Simulation summary

r2SCAN meta-GGA gives interstitial Ru (Ru_{i}) in zinc blende aluminum phosphide a Bader charge on Ru for defect charge state q = +2 of -0.23 e, a Bader charge on Ru for defect charge state q = +1 of -0.41 e, a Bader charge on Ru for defect charge state q = 0 of -0.58 e and a Bader charge on Ru for defect charge state q = -2 of -1.01 e. r²SCAN+rVV10 predicts that the added Ru atom (originally bonded to 3 Ru) carrying 3 CO on Ru(0001) carrying one adatom (simulation cell with a 1.57 nm² cross-section parallel to the surface) (remark: a state may be metastable; its electronic state is in doubt) has a q_Bader(Ru) of 0.55 e, a net Bader charge of all ligands of -1.07 e, an outward movement of the Ru atom of 0.40 Å, a minimum Ru-surface bond length of 2.50 Å and a number of remaining Ru–surface bonds of 3. r2SCAN meta-GGA gives Ru on the Y site (RuY) in YAl3N4 (Cm) (ordered alloy) (remark: this charge state isn't settled) a Bader charge on Ru for defect charge state q = +3 of 1.53 e, a Bader charge on Ru for defect charge state q = -1 of 0.66 e and a Bader charge on Ru for defect charge state q = -2 of 0.33 e. r2SCAN meta-GGA predicts that Ru on the Y site (RuY) in trigonal yttrium oxyfluoride has a Bader charge on Ru for defect charge state q = -3 of 0.20 e. r2SCAN meta-GGA gives interstitial Ru (Ru_{i}) in tetragonal lead titanate (remark: this charge state isn't settled) a Bader charge on Ru for defect charge state q = +3 of 1.29 e and a Bader charge on Ru for defect charge state q = +2 of 0.80 e. r2SCAN meta-GGA gives interstitial Ru (Ru_{i}) in rutile titanium dioxide (P42/mnm) a Bader charge on Ru for defect charge state q = +6 of 2.23 e, a Bader charge on Ru for defect charge state q = +5 of 2.06 e, a Bader charge on Ru for defect charge state q = +4 of 1.78 e, a Bader charge on Ru for defect charge state q = +3 of 1.50 e and a Bader charge on Ru for defect charge state q = +2 of 1.21 e. r2SCAN meta-GGA predicts that interstitial Ru (Ru_{i}) in zinc blende GeSi (F-43m) has a Bader charge on Ru for defect charge state q = +1 of -0.36 e and a Bader charge on Ru for defect charge state q = 0 of -0.37 e. r2SCAN meta-GGA predicts that Ru on Al's site in ScAl7N8 (Cm) (an ordered alloy, on the 2a site with 4 N neighbours at a mean 1.91 Å) (remark: this charge state isn't settled) has a Bader charge on Ru for defect charge state q = -1 of 0.79 e.